DFT results

rev-vdW-DF2 predicts that a bilayer of α-In2Se3-type In2Te3 (fourfold side up) on α-In2Se3-type In2Te3 (fourfold side down) in AbBcA BcAaB stacking (sites lettered from the bottom, anions in capitals) (remark: not checked against measurements; a layer's own planes slip at some shifts, so it may keep its form only by symmetry) has a frequency of the shearing vibration between rigid layers of 15.2 cm-1 and a layer-breathing mode (LBM) frequency for rigid layers of 18.7 cm-1.

optB86b-vdW gives a bilayer of H-MoSeTe (Se-Mo-Te from the bottom) on H-MoSeTe (Te-Mo-Se from the bottom) in AbA CbC stacking (sites lettered from the bottom, anions in capitals) (remark: not checked against measurements) a frequency of the shearing vibration between rigid layers of 15.1 cm-1 and a layer-breathing mode (LBM) frequency for rigid layers of 25.4 cm-1.